Calculated properties

At the DFT (r2SCAN) level, a neutral Li interstitial in HfVO4 (P2/c) (24-atom cell, from the pure elements) shows an E_f of -0.52 eV.
According to r2SCAN+rVV10, the point defect I_Te in monoclinic Cs₂PbTe₂ (C2/c, monoclinic) (1 in 12) has a net magnetic moment of the simulation cell (spin only) of 1 μB and a maximum site-projected spin moment of 0.274 μB.
According to HISS, hexagonal Ga₄MgSr(11-20) surface (P-6m2, hexagonal) (4.4 Å film) (remark: doubtful) has a density of states within about 0.2 eV of the Fermi energy of 0.422 states/eV per atom.
According to optB88-vdW, monoclinic Ga₂In₄Sr₃(010) surface (C2/m, monoclinic) (4.9 Å film) (remark: doubtful: it includes the strain energy of another functional's geometry) has a surface energy σ of 0.72 J/m².
According to DFT (r2SCAN), tetragonal Co₂Ni₂Pt(110) surface (I4/mmm, tetragonal) (7.3 Å film) has a ⟨dNN⟩ of 2.415 Å, a vertical distance between the film's topmost and bottommost nuclei of 5.754 Å and a shortest interatomic distance d_min of 2.369 Å.
At the optPBE-vdW level, tetragonal As₂Ga₂InSb(100) surface (I-4m2, tetragonal) (6.3 Å film) (remark: doubtful: the gap is so narrow that the bands may be crossed or inverted) shows a calculated energy band gap of 0.11 eV.
According to DFT (PBEsol), Ag substituting for Cu in Au2CuAlTe4 (I-42m) (1 in 4) has a density of states within about 0.4 eV of the Fermi energy of 0.490 states/eV per atom.
According to GAM, orthorhombic HfZr₂(001) surface (Cmcm, orthorhombic) (5.1 Å film) has a density of states within about 0.2 eV of the Fermi energy of 1.716 states/eV per atom.